Formula; System; Functional; Remark; Solution energy (taking up rutile GeO2 and giving off monoclinic ZrO2) [eV per Ge]
antipolar Pbca ZrO2 (001) slab in vacuum (6 cation layers); indexed to 10.1 Å × 5.3 Å × 5.1 Å, uncovered surfaces, 1 Ge for Zr per 53 Å² of cell area, dopants in the outermost cation layer; one-shot HSE06 on r²SCAN+rVV10 orbitals and geometries; not checked against measurements; -0.373